First-principles data

compound & space group & system & functional & result \\
\hline
BN & F-43m & (001)-plane biaxial strain: +1%, cell clamped out of plane & PBEsol & average nearest-neighbor distance 1.572 Å; d_min(N–first shell) 1.572 Å; maximum first-shell bond length around nitrogen 1.572 Å \\
TaSb2 & C2/m & constrained to the TaAs2 lattice & PBEsol & average nearest-neighbor distance 2.614 Å; first-shell ⟨d⟩ at the Sb site 2.703 Å \\